{"formula": "La2Ge3Si", "sg": "Pmm2", "xc": "r2SCAN", "mean Bader charge (La) [e]": 1.46, "mean Bader charge (Ge) [e]": -0.78, "mean Bader charge (Si) [e]": -0.58}
{"formula": "LaCu6Al6", "sg": "Immm", "xc": "r2SCAN", "mean Bader charge (La) [e]": 1.22, "mean Bader charge (Cu) [e]": -0.90, "mean Bader charge (Al) [e]": 0.70}
{"formula": "ReTc", "sg": "P-6m2", "xc": "r2SCAN", "mean Bader charge (Re) [e]": -0.05, "mean Bader charge (Tc) [e]": 0.05}
{"formula": "Ba(BrO3)2", "sg": "C2/c", "xc": "r2SCAN", "mean Bader charge (Ba) [e]": 1.71, "mean Bader charge (Br) [e]": 2.13, "mean Bader charge (O) [e]": -1.00}
{"formula": "Ti6IrSn", "sg": "Pm-3", "xc": "r2SCAN", "mean Bader charge (Ti) [e]": 0.79, "mean Bader charge (Ir) [e]": -3.02, "mean Bader charge (Sn) [e]": -1.72}
{"formula": "Ni5In3", "sg": "Cmmm", "xc": "r2SCAN", "mean Bader charge (Ni) [e]": -0.25, "mean Bader charge (In) [e]": 0.42}
{"formula": "Mg4Pd15Cu", "sg": "P4/mmm", "xc": "r2SCAN", "mean Bader charge (Mg) [e]": 1.62, "mean Bader charge (Pd) [e]": -0.45, "mean Bader charge (Cu) [e]": 0.32}
{"formula": "RbAgZn2Cl6", "sg": "C2/c", "xc": "r2SCAN+rVV10", "mean Bader charge (Rb) [e]": 0.88, "mean Bader charge (Ag) [e]": 0.61, "mean Bader charge (Zn) [e]": 1.18, "mean Bader charge (Cl) [e]": -0.64}
{"formula": "BaRhBiSb", "sg": "P4/nmm", "xc": "r2SCAN+rVV10", "mean Bader charge (Ba) [e]": 1.26, "mean Bader charge (Rh) [e]": -0.58, "mean Bader charge (Bi) [e]": -0.55, "mean Bader charge (Sb) [e]": -0.14}
{"formula": "HSeF", "sg": "P1", "xc": "r2SCAN+rVV10", "mean Bader charge (H) [e]": 0.75, "mean Bader charge (Se) [e]": 0.02, "mean Bader charge (F) [e]": -0.77}
{"formula": "Sr2NiTeO6", "sg": "I4/m", "xc": "r2SCAN+U", "mean Bader charge (Sr) [e]": 1.64, "mean Bader charge (Ni) [e]": 1.41, "mean Bader charge (Te) [e]": 3.43, "mean Bader charge (O) [e]": -1.35}
{"formula": "BaZnIn", "sg": "P63/mmc", "xc": "r2SCAN", "mean Bader charge (Ba) [e]": 1.20, "mean Bader charge (Zn) [e]": -0.45, "mean Bader charge (In) [e]": -0.75}
{"formula": "Sr2Cu3AlGe4", "sg": "P-4m2", "xc": "r2SCAN", "mean Bader charge (Sr) [e]": 1.37, "mean Bader charge (Cu) [e]": -0.26, "mean Bader charge (Al) [e]": 1.63, "mean Bader charge (Ge) [e]": -0.90}
{"formula": "Li3Dy2TmSe6", "sg": "C2/m", "xc": "r2SCAN", "mean Bader charge (Li) [e]": 0.91, "mean Bader charge (Dy) [e]": 1.88, "mean Bader charge (Tm) [e]": 1.91, "mean Bader charge (Se) [e]": -1.40}
{"formula": "Mn3Pd7Cu2", "sg": "Fmmm", "xc": "r2SCAN", "mean Bader charge (Mn) [e]": 0.94, "mean Bader charge (Pd) [e]": -0.44, "mean Bader charge (Cu) [e]": 0.12}
{"formula": "La2RuAuN", "sg": "P4/mmm", "xc": "r2SCAN", "mean Bader charge (La) [e]": 1.57, "mean Bader charge (Ru) [e]": -0.30, "mean Bader charge (Au) [e]": -1.36, "mean Bader charge (N) [e]": -1.48}
{"formula": "Sc2Fe3Al", "sg": "R-3m", "xc": "r2SCAN", "mean Bader charge (Sc) [e]": 1.43, "mean Bader charge (Fe) [e]": -1.10, "mean Bader charge (Al) [e]": 0.44}
{"formula": "Nb2Ru2SbAs", "sg": "Pm", "xc": "r2SCAN", "mean Bader charge (Nb) [e]": 1.29, "mean Bader charge (Ru) [e]": -0.94, "mean Bader charge (Sb) [e]": -0.15, "mean Bader charge (As) [e]": -0.55}
{"formula": "SrYbI4", "sg": "P2/m", "xc": "r2SCAN+rVV10", "mean Bader charge (Sr) [e]": 1.53, "mean Bader charge (Yb) [e]": 1.49, "mean Bader charge (I) [e]": -0.75}
{"formula": "NiV2O6", "sg": "C2/c", "xc": "r2SCAN+U", "mean Bader charge (Ni) [e]": 1.44, "mean Bader charge (V) [e]": 2.32, "mean Bader charge (O) [e]": -1.01}
{"formula": "RhPt3Sn2", "sg": "Pmc21", "xc": "r2SCAN", "mean Bader charge (Rh) [e]": -0.35, "mean Bader charge (Pt) [e]": -0.58, "mean Bader charge (Sn) [e]": 1.05}
{"formula": "La5Au2Sb", "sg": "I4/mcm", "xc": "r2SCAN", "mean Bader charge (La) [e]": 1.16, "mean Bader charge (Au) [e]": -1.95, "mean Bader charge (Sb) [e]": -1.88}
{"formula": "KAgSe", "sg": "P63/mmc", "xc": "r2SCAN+rVV10", "mean Bader charge (K) [e]": 0.79, "mean Bader charge (Ag) [e]": 0.14, "mean Bader charge (Se) [e]": -0.93}
{"formula": "MnGe13Si17P", "sg": "Pm", "xc": "r2SCAN", "mean Bader charge (Mn) [e]": 0.72, "mean Bader charge (Ge) [e]": -0.19, "mean Bader charge (Si) [e]": 0.17, "mean Bader charge (P) [e]": -1.23}
{"formula": "C4H4N6S4Zn", "sg": "P212121", "xc": "r2SCAN+rVV10", "mean Bader charge (Zn) [e]": 1.10, "mean Bader charge (C) [e]": 0.70, "mean Bader charge (N) [e]": -0.97, "mean Bader charge (H) [e]": 0.47, "mean Bader charge (S) [e]": 0.00}
{"formula": "SrAgAl4", "sg": "Cmcm", "xc": "r2SCAN", "mean Bader charge (Sr) [e]": 1.24, "mean Bader charge (Ag) [e]": -2.25, "mean Bader charge (Al) [e]": 0.25}
{"formula": "Ba2ScGaSe5", "sg": "Cmc21", "xc": "r2SCAN+rVV10", "mean Bader charge (Ba) [e]": 1.45, "mean Bader charge (Sc) [e]": 1.81, "mean Bader charge (Ga) [e]": 1.05, "mean Bader charge (Se) [e]": -1.15}
{"formula": "Cs2CaAg2(SCN)6·2H2O", "sg": "P21/c", "xc": "r2SCAN+rVV10", "mean Bader charge (Cs) [e]": 0.88, "mean Bader charge (Ag) [e]": 0.46, "mean Bader charge (Ca) [e]": 1.67, "mean Bader charge (C) [e]": 0.54, "mean Bader charge (O) [e]": -1.27, "mean Bader charge (N) [e]": -1.43}
{"formula": "Rh2Bi3", "sg": "P63/mmc", "xc": "r2SCAN", "mean Bader charge (Rh) [e]": -0.55, "mean Bader charge (Bi) [e]": 0.37}
{"formula": "RbBiHgTe3", "sg": "Cmcm", "xc": "r2SCAN+rVV10", "mean Bader charge (Rb) [e]": 0.80, "mean Bader charge (Bi) [e]": 0.88, "mean Bader charge (Hg) [e]": 0.07, "mean Bader charge (Te) [e]": -0.58}
{"formula": "Li3MnNp3Se8", "sg": "R-3m", "xc": "r2SCAN", "mean Bader charge (Li) [e]": 0.91, "mean Bader charge (Mn) [e]": 1.21, "mean Bader charge (Np) [e]": 1.82, "mean Bader charge (Se) [e]": -1.18}
{"formula": "Rb2BiHBr6", "sg": "Cm", "xc": "r2SCAN+rVV10", "mean Bader charge (Rb) [e]": 0.87, "mean Bader charge (Bi) [e]": 1.47, "mean Bader charge (H) [e]": 0.28, "mean Bader charge (Br) [e]": -0.58}